At the DFT-r2SCAN level, SnSrH6 [Fm-3m, #225] shows an average electron effective mass of 0.36 m_e.
According to HLE17, K2SCl6 [C2/m, #12] (remark: doubtful) has an average electron effective mass of 0.72 m_e.
At the r²SCAN+SOC level, ZnLi2GeTe4 [I-42m, #121] shows an average electron effective mass of 0.25 m_e.
At the r²SCAN+D3(BJ) level, ScSb3Se4Te2 [Pm, #6] shows an average electron effective mass of 0.57 m_e.
At the mBEEF level, HgCd2MgS2Se2 [Pm, #6] shows an average electron effective mass of 0.16 m_e.
At the DFT (LDA) level, TlKS5 [Cm, #8] shows an average electron effective mass of 0.67 m_e.
At the DFT-PBEsol level, ScIn2AlO6 [C2/m] shows an average electron effective mass of 0.30 m_e.
At the mBJ level, ZrTi3S8 [P1] shows an average electron effective mass of 0.89 m_e.
At the TASK level, AgLiNaSb [F-43m, #216] shows an average electron effective mass of 0.11 m_e.
At the DFT-PBEsol level, In2GaAlO6 [P-6m2] shows an average electron effective mass of 0.23 m_e.
At the DFT (LDA) level, Hg3PbS4 [I-42m, #121] (remark: doubtful) shows an average electron effective mass of 0.29 m_e.
According to DFT-r2SCAN, NaRbO [R-3m, #166] has an average electron effective mass of 0.40 m_e.
According to DFT-PBEsol, Mg5SSe4 [R3m, #160] has an average electron effective mass of 0.20 m_e.
At the DFT-r2SCAN level, Mg4SSeTe2 [P3m1, #156] shows an average electron effective mass of 0.25 m_e.
According to HSE06+D3(BJ), GeScSbSe [P3m1, #156] has an average electron effective mass of 1.38 m_e.
At the vdW-DF3-opt1 level, Mg3Pb3Se5Te [P3m1] shows an average electron effective mass of 0.59 m_e.
At the DFT-PBEsol level, ZnCd2MgS4 [R3m, #160] shows an average electron effective mass of 0.16 m_e.
According to rVV10, InVSbF6 [P3, #143] has an average electron effective mass of 0.86 m_e.
At the OFR2 level, Li2RbCsTe2 [P4mm, #99] shows an average electron effective mass of 0.27 m_e.
At the DFT-r2SCAN level, BiRuTa [F-43m, #216] shows an average electron effective mass of 0.22 m_e.
At the DFT (LDA) level, Pt2HfO6 [P-31m, #162] (remark: doubtful) shows an average electron effective mass of 0.79 m_e.
According to WC, LuRhF6 [R-3] (remark: doubtful) has an average electron effective mass of 1.72 m_e.
At the DFT-PBEsol level, AlZn2AgO4 [I-42m, #121] (remark: doubtful: the gap is so narrow that the bands may be inverted) shows an average electron effective mass of 0.21 m_e.
At the AM05 level, AuScO2 [P63/mmc, #194] shows an average electron effective mass of 0.59 m_e.